Computed values

NiCr2GeO6 in R3, along: 0 0 1 by r2SCAN+U → theoretical tensile strength along c 45.7 GPa, elongation at peak tensile stress 18 %
HfN in R-3m, along: 0 0 1 by r2SCAN meta-GGA → theoretical tensile strength along c 69.8 GPa, elongation at peak tensile stress 24 %
hexagonal V5Os3B12 in P-6m2, along: 0 0 1 by r2SCAN meta-GGA → theoretical tensile strength along c 55.0 GPa, elongation at peak tensile stress 24 %